DFT-r2SCAN run on hydroxylated monoclinic HfO2(001), with 7.6 bridging OH per nm², then modified (added HF: 0.9 per nm²), recoil ejection of HfF from the surface, outward momentum normal to the surface imparted to the entire HfF moiety, attached via 6 Hf–O bonds with its Hf lying 1.90 Å beneath the topmost atom, 1.06 nm² simulation cell, 0 K (remark: on a coarse k-mesh that may miss the band edges) finished: theoretical initial band gap of the slab (before the kick) = 4.71 eV
r2SCAN+rVV10 run on a-SiO2 with 4.1 surface OH sites per nm², gain peak (mostly the O-H stretch of OH bonded to Si) in the infrared difference spectrum (after less before, reacting groups only, field normal to the surface, 20 cm-1 line width) of the step (O)2Hf(NEtMe)2* + H2O → (O)2Hf(NEtMe)(OH)* + HNEtMe (earlier: Hf(NEtMe)4 binds at O-H and loses NEtMe as HNEtMe, then the grafted group loses NEtMe as HNEtMe to another O-H), in-plane cell area of 1.5 nm² (remark: not checked against measurements; one small patch, and a learned potential made the glass; the product may have lower forms) finished: IR intensity gain per cell, expressed as a single line of equal peak height = 24 km/mol